First-principles data

We ran harmonic transition-state theory on rev-vdW-DF2 on the reaction Ru(EtCp)(dmpd)* → Ru(CH3C(CH)CHC(CH2)CH3)(EtCp)* + H* on Ru(0001) precovered with 7.5 NH per nm² (1.59 nm² cell, dmpd: 2,4-dimethylpentadienyl) (remark: this method missed its lab check on clean surfaces' barriers; may be too fast, as any rise to the separated fragments isn't counted) and found that its log10 kf(200 °C) in s⁻¹ is 7.9, its log10 kf(300 °C) in s⁻¹ is 8.8 and its log10 kf(400 °C) in s⁻¹ is 9.4.
When the decomposition of surface-bound PF2O to surface-bound PF2 and oxygen adatom on Mo(110) is calculated with harmonic transition-state theory on RPBE//rev-vdW-DF2, the log10 kf(200 °C) in s⁻¹ is 6.7, the log10 kf(300 °C) in s⁻¹ is 7.9, the log10 kf(400 °C) in s⁻¹ is 8.7 and the log10 of the backward rate constant in site⁻¹ s⁻¹ at 300 °C and unit coverages is 0.0.
We ran harmonic transition-state theory on RPBE//rev-vdW-DF2 on the decomposition of surface-bound Ir(CH2CHCH2) to surface-bound Ir(CH2CHCH) and hydrogen adatom on Ir(111) and found that its log10 kf(200 °C) in s⁻¹ is 0.8, its log10 kf(300 °C) in s⁻¹ is 2.8, its log10 kf(400 °C) in s⁻¹ is 4.2 and its log10 of the backward rate constant in site⁻¹ s⁻¹ at 300 °C and unit coverages is 7.6.
When the reaction Al(iPr-amd)Cl* → AlCl* + iPr-amd* on Al-terminated θ-CuAl2(001) (iPr-amd: N,N'-diisopropylacetamidinate) is calculated with harmonic transition-state theory on rev-vdW-DF2 (remark: this method missed its lab check on barriers), the log10 kf(200 °C) in s⁻¹ is 4.5, the log10 kf(300 °C) in s⁻¹ is 6.1, the log10 kf(400 °C) in s⁻¹ is 7.3 and the log10 of the backward rate constant in site⁻¹ s⁻¹ at 300 °C and unit coverages is 7.5.
When the formation of TiCpCl2* + AlH2Cl* from TiCpCl3* + AlH2* on the Al-terminated Al3Ti(110) slab is calculated with harmonic transition-state theory on rev-vdW-DF2 (remark: this method missed its lab check on barriers; only an estimate, as no saddle converged), the log10 of the forward rate coefficient in s⁻¹ per surface site at 200 °C, for unit coverages of the reactants is 7.1, the log10 of the forward rate coefficient in s⁻¹ per surface site at 300 °C, for unit coverages of the reactants is 7.8, the log10 of the forward rate coefficient in s⁻¹ per surface site at 400 °C, for unit coverages of the reactants is 8.3 and the log10 of the backward rate constant in site⁻¹ s⁻¹ at 300 °C and unit coverages is -1.0.
When the reaction RhO(cod)* → Rh(cod)* + O* on Rh(111) (cod: 1,5-cyclooctadiene) is calculated with harmonic transition-state theory on rev-vdW-DF2 (remark: this method missed its lab check on barriers), the log10 kf(200 °C) in s⁻¹ is 11.6, the log10 kf(300 °C) in s⁻¹ is 11.8, the log10 kf(400 °C) in s⁻¹ is 11.9 and the log10 of the backward rate constant in site⁻¹ s⁻¹ at 300 °C and unit coverages is 10.4.
We ran harmonic transition-state theory on optB88-vdW//rev-vdW-DF2 on the reaction Ir(Me-amd)(CO)2* → Ir(CH3NC(CH2)NCH3)(CO)2* + H* on Si-terminated IrSi(011) (axes b < a < c) (Me-amd: N,N'-dimethylacetamidinate) (remark: the same calculation in rev-vdW-DF2 missed its lab check on barriers) and found that its log10 kf(200 °C) in s⁻¹ is 1.1, its log10 kf(300 °C) in s⁻¹ is 2.9, its log10 kf(400 °C) in s⁻¹ is 4.3, its log10 of the backward rate constant in site⁻¹ s⁻¹ at 300 °C and unit coverages is 4.2 and its log10 of the reaction probability per gas-surface collision at 300 °C is 0.0.
When the elementary step SiBr2Cl* → SiBrCl* + Br* over the silicon-terminated (021) facet of C49-phase TiSi2 (axis convention a < c < b) is calculated with harmonic transition-state theory on r2SCAN+rVV10//rev-vdW-DF2 (remark: the same calculation in rev-vdW-DF2 missed its lab check on barriers), the log10 kf(200 °C) in s⁻¹ is 8.2, the log10 kf(300 °C) in s⁻¹ is 9.0, the log10 kf(400 °C) in s⁻¹ is 9.6 and the log10 of the backward rate constant in site⁻¹ s⁻¹ at 300 °C and unit coverages is 1.9.
When the reaction Al(C2H5)2Br* → Al(C2H5)Br* + C2H5* on Al-terminated Al3Ta(110) is calculated with harmonic transition-state theory on r2SCAN+rVV10//rev-vdW-DF2 (remark: the same calculation in rev-vdW-DF2 missed its lab check on barriers; no saddle was found on the path), the log10 kf(200 °C) in s⁻¹ is 10.5, the log10 kf(300 °C) in s⁻¹ is 11.2, the log10 kf(400 °C) in s⁻¹ is 11.7, the log10 of the backward rate constant in site⁻¹ s⁻¹ at 300 °C and unit coverages is 13.1 and the log10 of the reaction probability per gas-surface collision at 300 °C is 0.0.
When the reaction Ni(CH2CHCH2)(Cp)* → Ni(CH2CCH2)(Cp)* + H* on Si-terminated NiSi2(111) is calculated with harmonic transition-state theory on rev-vdW-DF2 (remark: this method missed its lab check on barriers; only an estimate, as no saddle converged), the log10 kf(200 °C) in s⁻¹ is 4.1, the log10 kf(300 °C) in s⁻¹ is 5.8, the log10 kf(400 °C) in s⁻¹ is 6.9, the log10 of the backward rate constant in site⁻¹ s⁻¹ at 300 °C and unit coverages is 1.5 and the log10 of the reaction probability per gas-surface collision at 300 °C is 0.0.
We ran harmonic transition-state theory on rev-vdW-DF2 on CCHCHCHCC* → CHCHCHC* + C2* on Si-terminated tetragonal WSi2(112) (remark: this method missed its lab check on barriers) and found that its log10 kf(200 °C) in s⁻¹ is -5.2, its log10 kf(300 °C) in s⁻¹ is -2.0, its log10 kf(400 °C) in s⁻¹ is 0.3 and its log10 of the backward rate constant in site⁻¹ s⁻¹ at 300 °C and unit coverages is 4.5.
When the dissociation of CH2NH* into CH2* and NH* on Mo/N-terminated β-Mo2N(001) is calculated with harmonic transition-state theory on r2SCAN+rVV10//rev-vdW-DF2 (remark: the same calculation in rev-vdW-DF2 missed its lab check on barriers), the log10 kf(200 °C) in s⁻¹ is -4.3, the log10 kf(300 °C) in s⁻¹ is -1.2, the log10 kf(400 °C) in s⁻¹ is 1.0, the log10 of the backward rate constant in site⁻¹ s⁻¹ at 300 °C and unit coverages is -5.0 and the log10 of the reaction probability per gas-surface collision at 300 °C is 0.0.
We ran harmonic transition-state theory on optB88-vdW//rev-vdW-DF2 on the reaction NbCp(CO)2* → Nb(CO)2* + (Cp)* on Si-terminated NbSi2(10-12) (remark: the same calculation in rev-vdW-DF2 missed its lab check on barriers; a much lower path may exist; DFT didn't follow the whole path) and found that its log10 kf(200 °C) in s⁻¹ is -8.0, its log10 kf(300 °C) in s⁻¹ is -3.9, its log10 kf(400 °C) in s⁻¹ is -1.1 and its log10 of the backward rate constant in site⁻¹ s⁻¹ at 300 °C and unit coverages is 3.0.
We ran harmonic transition-state theory on RPBE//rev-vdW-DF2 on CH3NH* → CH3* + NH* on Co/Si-terminated CoSi(100) and found that its log10 kf(200 °C) in s⁻¹ is -6.3, its log10 kf(300 °C) in s⁻¹ is -2.8, its log10 kf(400 °C) in s⁻¹ is -0.4 and its log10 of the backward rate constant in site⁻¹ s⁻¹ at 300 °C and unit coverages is -0.8.
We ran harmonic transition-state theory on RPBE//rev-vdW-DF2 on the reaction SiO* → O* + Si* on Si-terminated tetragonal MoSi2(112) (remark: the surface itself rearranges) and found that its log10 kf(200 °C) in s⁻¹ is 2.5, its log10 kf(300 °C) in s⁻¹ is 4.3 and its log10 kf(400 °C) in s⁻¹ is 5.5.
When Al(CH3)3Cl(a) → Al(CH3)2Cl(a) + CH3(a) on the cobalt (0001) surface is calculated with harmonic transition-state theory on rev-vdW-DF2 (remark: this method missed its lab check on barriers; a bond is so stretched that an adsorbate may be little more than its pieces; a reactant or product has no intact minimum), the log10 kf(200 °C) in s⁻¹ is 11.6, the log10 kf(300 °C) in s⁻¹ is 11.8 and the log10 kf(400 °C) in s⁻¹ is 11.8.
We ran harmonic transition-state theory on RPBE//rev-vdW-DF2 on the RhCl2* + H* → RhCl* + HCl* step on the (110) surface of RhAl with mixed Al/Rh termination (remark: only an estimate, as no saddle converged) and found that its log10 of the forward rate coefficient in s⁻¹ per surface site at 200 °C, for unit coverages of the reactants is -1.3, its log10 of the forward rate coefficient in s⁻¹ per surface site at 300 °C, for unit coverages of the reactants is 1.5, its log10 of the forward rate coefficient in s⁻¹ per surface site at 400 °C, for unit coverages of the reactants is 3.4 and its log10 of the backward rate constant in site⁻¹ s⁻¹ at 300 °C and unit coverages is 11.5.
When the decomposition of surface-bound CH3CH2OH to surface-bound CH3CHOH and hydrogen adatom on W(110) is calculated with harmonic transition-state theory on optB88-vdW//rev-vdW-DF2 (remark: the same calculation in rev-vdW-DF2 missed its lab check on barriers), the log10 kf(200 °C) in s⁻¹ is 5.6, the log10 kf(300 °C) in s⁻¹ is 6.7, the log10 kf(400 °C) in s⁻¹ is 7.5, the log10 of the backward rate constant in site⁻¹ s⁻¹ at 300 °C and unit coverages is 3.0 and the log10 of the reaction probability per gas-surface collision at 300 °C is -1.2.
We ran harmonic transition-state theory on optB88-vdW//rev-vdW-DF2 on the reaction Ti(N(CH3)2)(Cp)* → Ti(Cp)* + N(CH3)2* on Al-terminated γ-TiAl(110) (remark: the same calculation in rev-vdW-DF2 missed its lab check on barriers) and found that its log10 kf(200 °C) in s⁻¹ is 3.2, its log10 kf(300 °C) in s⁻¹ is 5.0, its log10 kf(400 °C) in s⁻¹ is 6.3 and its log10 of the backward rate constant in site⁻¹ s⁻¹ at 300 °C and unit coverages is 5.3.
When the reaction Cu(cyclo[CCHCHCHCH])(P(CH3)3)* → Cu(P(CH3)3)* + cyclo[CCHCHCHCH]* on Cu(111) is calculated with harmonic transition-state theory on rev-vdW-DF2 (remark: this method missed its lab check on barriers), the log10 kf(200 °C) in s⁻¹ is 4.5, the log10 kf(300 °C) in s⁻¹ is 6.1, the log10 kf(400 °C) in s⁻¹ is 7.3 and the log10 of the backward rate constant in site⁻¹ s⁻¹ at 300 °C and unit coverages is 13.1.
When the reaction SiH3N(CH3)2* → N(CH3)2* + SiH3* on Si-terminated MnP-type RhSi(011) (axes b < a < c) is calculated with harmonic transition-state theory on RPBE//rev-vdW-DF2 (remark: it probably has a faster way to split), the log10 kf(200 °C) in s⁻¹ is 5.4, the log10 kf(300 °C) in s⁻¹ is 6.8, the log10 kf(400 °C) in s⁻¹ is 7.7, the log10 of the backward rate constant in site⁻¹ s⁻¹ at 300 °C and unit coverages is 1.7 and the log10 of the reaction probability per gas-surface collision at 300 °C is -6.9.
We ran harmonic transition-state theory on RPBE//rev-vdW-DF2 on cyclo[CH2CH2CH2CH2CH2CH2CHCH]* → cyclo[CH2CH2CH2CHCH2CH2CHCH]* + H* on Al/Ir-terminated IrAl(110) and found that its log10 kf(200 °C) in s⁻¹ is -4.2, its log10 kf(300 °C) in s⁻¹ is -1.3, its log10 kf(400 °C) in s⁻¹ is 0.8, its log10 of the backward rate constant in site⁻¹ s⁻¹ at 300 °C and unit coverages is 5.7 and its log10 of the reaction probability per gas-surface collision at 300 °C is -16.7.
We ran harmonic transition-state theory on optB88-vdW//rev-vdW-DF2 on the reaction SiH2N(C(CH3)(NCH(CH3)2))(CH(CH3)2)* → SiHN(C(CH3)(NCH(CH3)2))(CH(CH3)2)* + H* on Ni/Si-terminated NiSi(010) (axes b < a < c) (remark: the same calculation in rev-vdW-DF2 missed its lab check on barriers) and found that its log10 kf(200 °C) in s⁻¹ is 9.2, its log10 kf(300 °C) in s⁻¹ is 9.9, its log10 kf(400 °C) in s⁻¹ is 10.4 and its log10 of the backward rate constant in site⁻¹ s⁻¹ at 300 °C and unit coverages is 9.0.